Calculated properties

Ca2SeF2 (space group Fmmm)
functional: WC
volume per atom: 17.1 Å^3/atom

CuAgCa2P2 (space group P-6m2)
functional: vdW-DF2
formation energy per atom: -0.81 eV per atom

AuZr (space group P4/mmm)
functional: DFT (PBEsol)
density of states N(E) averaged over approximately EF ± 0.2 eV: 1.057 states/eV per atom
Fermi-surface average of vF: 5.352 10⁵ m/s
direction-averaged Drude plasma frequency: 7.121 eV
basal-plane Drude plasma energy ħω_p: 7.456 eV
intraband plasma frequency ωp (E ∥ c): 6.399 eV
ρ × λ (directional average): 6.136 10⁻¹⁶ Ω m²

CrP (space group I41md)
functional: DFT (PBEsol)
D_calc: 5.790 g/cm³
mean nearest-neighbor separation: 2.302 Å
lattice parameter along the a axis: 3.009 Å
length of lattice vector c: 10.51 Å
mean Cr-site bond distance (CN = 6): 2.304 Å
expt.: CrP (Pnma): density 5.49 g/cm³ (X-ray)

ZnGeO3 (space group Amm2), +2% uniaxial strain along [010]
functional: HSE06 hybrid DFT
calculated direct gap Eg,dir: 3.300 eV

InMnVBr6 (space group P312)
functional: HISS
volume per atom: 28.2 Å^3/atom

TiBaAs2O8 (space group C2/m)
functional: r2SCAN meta-GGA
formation energy per atom: -2.29 eV per atom

ordered Mg0.5Zn0.5Ag (space group P4/mmm)
functional: DFT (PBEsol)
phonon-induced electrical resistivity parallel to the basal plane at room temperature: 4.953 μΩ·cm
phonon contribution to the c-axis resistivity at room temperature: 5.197 μΩ·cm
electron-phonon coupling constant λ: 0.310
electron mean free path (EMFP) at room temperature: 18.62 nm

CuAl2-type NiTa2, (001) biaxial strain, ε = +1.5%
functional: EAM (force field)
lowest zone-centre optic mode frequency (negative when imaginary): 78.89 cm-1

Hf3FeMn2Sb6 (space group P-31m)
functional: SevenNet-0 (machine-learned potential)
isotropic aggregate VS: 1.664 km/s
ΘD (elastic): 197.3 K

Y2SiSe (space group R-3m), in the Sc2SiSe lattice
functional: r2SCAN meta-GGA
phonon-induced electrical resistivity parallel to the basal plane at room temperature: 20.11 μΩ·cm
phonon contribution to the c-axis resistivity at room temperature: 32.41 μΩ·cm
electron-phonon coupling constant λ: 0.158
electron mean free path (EMFP) at room temperature: 16.59 nm

ZrCoAs (space group F-43m), +2.4% biaxial strain in the (001) plane
functional: DFT (PBEsol)
calculated E_gap: 1.14 eV